Computed values

We ran r2SCAN meta-GGA on a Si dangling bond (backed by three O) with As in place of the Si near the interface of SiO2 on Si0.75Ge0.25(001) strained to Si (d_int = 3.6 Å (in a-SiO₂, from interface #2)) (remark: one site in one model; not checked against measurements) and found that its passivation reaction energy (negative if exothermic) exchanging atoms with grey As and Si (Fermi level at mid-gap of Si0.75Ge0.25) is 1.96 eV.